Calculated properties

* unmodified iridium (111), ordered monolayer of the alkyne C6H10 (R-C≡CH → RCC* + ½ H2, R = butyl), 1-molecule cell, 5.24 molecules/nm²: optB88-vdW on rev-vdW-DF2 geometries (remark: not checked against measurements; a thicker slab probably binds a little more strongly) average reaction energy per adsorbate (uncoated surface and gas as reference, negative = favourable) -1.66 eV